Within DFT-r2SCAN, a (001)-cut slab of Pd$_{2}$Au$_{4}$In$_{3}$ (≈8-Å-thick layer with the outermost In substituted by Sn, indices in the ordered crystal's lattice basis) is found to have a density of states N(E) averaged over approximately E$_{F}$ ± 0.2 eV of 0.349 states/eV per atom.
Within DFT-r2SCAN, the (001) surface of Hf$_{2}$V$_{2}$C$_{3}$ [C2/m, #12] (14.9 Å thick layer) is found to have a density of states N(E) averaged over approximately E$_{F}$ ± 0.2 eV of 0.406 states/eV per atom, a spin polarisation near the Fermi level of 31.90 % and a maximum spin magnetic moment on a single atom of 1.262 μ_B.
A (11$\bar{2}$0)-cut slab of LaIrZn (around 11 angstroms thick, outermost iridium swapped out for cobalt) was studied in N12, where its density of states N(E) averaged over approximately E$_{F}$ ± 0.2 eV equals 0.661 states/eV per atom.
Within r2SCAN+SOC, the (100) surface of Ta$_{4}$VGe$_{3}$ [I4/mcm, #140] (10.0 Å thick layer) is found to have a density of states N(E) averaged over approximately E$_{F}$ ± 0.2 eV of 0.656 states/eV per atom.